First-principles data

| formula | space group | theory | D(E) averaged from about 0.2 eV below to about 0.2 eV above EF [states/eV per atom] | average vF [10⁵ m/s] |
|---|---|---|---|---|
| Mg2AuNi | P4/mmm | HSE06 | 0.369 | 8.715 |